Calculated properties

| crystal | symmetry | method | remark | mixing enthalpy with respect to Fm$\bar{3}$m InN and Fm$\bar{3}$m AlN [meV/atom] |
|---|---|---|---|---|
| ordered Al$_{0.25}$In$_{0.75}$N | Pm$\bar{3}$m, no. 221 | RPA@r2SCAN | doubtful: the cell and its end members may not have kept one structure | 185.8 |